Simulation summary

At the PET-OMat-S (machine-learned potential) level, Y2CuAgSe4 in Pm shows a bulk modulus K of 48 GPa.
According to PET-MAD-S 1.6 (machine-learned potential), F2 H4 K3 Sc1 in P-1 has a bulk modulus K of 22 GPa.
At the PET-OMat-S (machine-learned potential) level, Cd1 Cs2 Pb1 in Cmcm shows a bulk modulus K of 9 GPa.
According to PET-MAD-S 1.6+D3(BJ) (machine-learned potential), Fr1 S2 Y1 in R-3m has a bulk modulus K of 42 GPa.
At the HSE level, Cu8 Ge1 Sn1 in P422 shows a bulk modulus K of 101 GPa.
According to GGA-PBEsol, Fe2 H2 Ti1 Zr1 in C2/m has a bulk modulus K of 184 GPa.
According to PET-OMAD-S (machine-learned potential), Bi2 N1 Ti6 in P-3m1 has a bulk modulus K of 111 GPa.
At the GGA-PBEsol level, Po3 Se1 in Im-3m shows a bulk modulus K of 57 GPa.